Calculated properties

hexagonal AlB₄Ti [P6/mmm, hexagonal]; linear response in r2SCAN; electron-phonon coupling constant λ: 0.36
rhombohedral B₂CNb₂ [R3̄m, rhombohedral]; linear response in PBEsol; electron-phonon coupling constant λ: 0.73
alpha-ThSi2-type LaSi2 [I41/amd]; linear response in r2SCAN; electron-phonon coupling constant λ: 0.53
trigonal Ga₃S₄ [P3̄m1, trigonal], spin-orbit: if heavy; linear response in r2SCAN; electron-phonon coupling constant λ: 0.93
trigonal ordered Ba₀.₇₅Sr₀.₂₅Si₂ [P3̄m1, trigonal]; linear response in PBEsol; electron-phonon coupling constant λ: 0.34
monoclinic Nb₄NiZr₄ [C2/m, monoclinic]; linear response in PBEsol; electron-phonon coupling constant λ: 1.17
hexagonal CP₃V₄ [P6₃/mmc, hexagonal]; linear response in PBEsol; electron-phonon coupling constant λ: 0.24
bcc niobium metal; linear response in r2SCAN; electron-phonon coupling constant λ: 1.60; vs measured: electron–phonon coupling constant = 1.2 (tunnelling)
tetragonal MoNb₆PbZr₂ [P4/mmm, tetragonal]; linear response in r2SCAN; electron-phonon coupling constant λ: 0.98
orthorhombic C₂NTi₃ [Immm, orthorhombic]; linear response in r2SCAN; electron-phonon coupling constant λ: 0.38
Ti5ON4 [C2/m]; linear response in r2SCAN; electron-phonon coupling constant λ: 0.79
orthorhombic NO₅Sc₆ [Pmmm, orthorhombic]; linear response in r2SCAN; electron-phonon coupling constant λ: 0.88
tetragonal MoSi₃Tc₄ [I4/mcm, tetragonal], spin-orbit: if heavy; linear response in r2SCAN; electron-phonon coupling constant λ: 1.41
monoclinic NiTc₉ [P2₁/m, monoclinic]; linear response in PBEsol; electron-phonon coupling constant λ: 0.65
tetragonal MoN₂Ti₄ [I4/mmm, tetragonal], spin-orbit: if heavy; linear response in r2SCAN; electron-phonon coupling constant λ: 0.73
cubic NiSc₄Tc₃ [Im3̄m, cubic]; linear response in PBEsol; electron-phonon coupling constant λ: 1.07
rhombohedral C₂Mo₂V [R3̄m, rhombohedral]; linear response in r2SCAN; electron-phonon coupling constant λ: 0.68
trigonal N₄NbTi₄ [P3m1, trigonal]; linear response in r2SCAN; electron-phonon coupling constant λ: 0.69
AlB2 [P6/mmm], spin-orbit: if heavy; linear response in r2SCAN; electron-phonon coupling constant λ: 0.47
monoclinic ordered TiGe₀.₂₅Si₀.₇₅ [P2₁/m, monoclinic]; linear response in r2SCAN; electron-phonon coupling constant λ: 0.12
cubic In₃Se₄ [Fd3̄m, cubic], spin-orbit: if heavy; linear response in r2SCAN; electron-phonon coupling constant λ: 0.95
tetragonal RuSi₃Y [I4mm, tetragonal], spin-orbit: if heavy; linear response in r2SCAN; electron-phonon coupling constant λ: 0.60
orthorhombic AgGa₃ [Pmm2, orthorhombic], spin-orbit: if heavy; linear response in r2SCAN; electron-phonon coupling constant λ: 0.90
AlB2-type VB2 [P6/mmm], spin-orbit: if heavy; linear response in r2SCAN; electron-phonon coupling constant λ: 0.32